Computed values

Q: What does HISS give for O vacancy with 2 added H atoms near the amorphous La₂O₃/amorphous HfO₂ interface (in the amorphous HfO₂, 0.5 Å away from interface 1) (remark: one site in one model; a metastable level in HSE06; the glass itself may hold the carrier; includes a wider rearrangement of the stack; its depth differs with its charge; the same calculation in HSE06 missed its lab check)?
A: The trap energy ET − EV for the +2/+1 transition, with respect to the a-La₂O₃ valence band is 4.72 eV.

Q: What does TASK give for an O vacancy with added NH near the a-La₂O₃/a-SiO₂ interface (in the amorphous La₂O₃, 1.8 Å away from interface 1) (remark: one site in one model; a metastable level in HSE06; the passivant doesn't stay bonded at the defect; includes a wider rearrangement of the stack; an unsure charge correction; the same calculation in HSE06 missed its lab check)?
A: The trap energy ET − EV for the +6/+5 transition, with respect to the a-La₂O₃ valence band is 1.89 eV, the trap energy ET − EV for the +4/+3 transition, with respect to the a-La₂O₃ valence band is 1.97 eV, the trap energy ET − EV for the +3/+2 transition, with respect to the a-La₂O₃ valence band is 1.47 eV and the trap energy ET − EV for the +2/+1 transition, with respect to the a-La₂O₃ valence band is 2.25 eV.